When a neutral Li vacancy (VLi) in lithium hexafluorotitanate (P-31m) (27-atom cell) is calculated with r2SCAN+D3(BJ)-ATM, the total magnetization of the cell is 1 Bohr magnetons and the largest local spin magnetic moment μ_spin is 0.165 Bohr magnetons. We ran PBEsol+U on Al substituting for Tl in Na2TlFeO4 (P2/m) (1 in 4) and found that its total magnetization of the cell is 0.000 Bohr magnetons and its largest local spin magnetic moment μ_spin is 4.122 Bohr magnetons. When S substituting for Cl (SCl) in BaO6Cl2 (Fdd2) (1 in 8) is calculated with r2SCAN+D3(BJ), the total magnetization of the cell is 1 Bohr magnetons and the largest local spin magnetic moment μ_spin is 0.149 Bohr magnetons. We ran r2SCAN+D3(BJ) on Ta substituting for Ge in Cu2ZnGeTe4 (I-42m) (1 in 4) (remark: doubtful: the moment doesn't fit the electron count, so bands are partly filled on this k-mesh) and found that its total magnetization of the cell is 0.705 Bohr magnetons and its largest local spin magnetic moment μ_spin is 0.521 Bohr magnetons. We ran vdW-DF2 on neutral interstitial Sn (Sn(i)) in HfSn3S6Se2 (P3m1) (36-atom cell) (remark: doubtful) and found that its total magnetization of the cell is 0.000 Bohr magnetons. We ran r²SCAN on a neutral Pd vacancy (VPd) (site 3 of 5) in chromium palladium telluride CrPd14Te (P4/mmm) (32-atom cell) (remark: doubtful) and found that its total magnetization of the cell is 4.571 Bohr magnetons. When Sb substituting for Se in KBiSeTe (R3m) (1 in 7) is calculated with TASK, the total magnetization of the cell is 1 Bohr magnetons and the largest local spin magnetic moment μ_spin is 0.198 Bohr magnetons. We ran optPBE-vdW on V substituting for W in CaWO4 (C2/c) (1 in 4) and found that its total magnetization of the cell is 0.999 Bohr magnetons and its largest local spin magnetic moment μ_spin is 0.165 Bohr magnetons.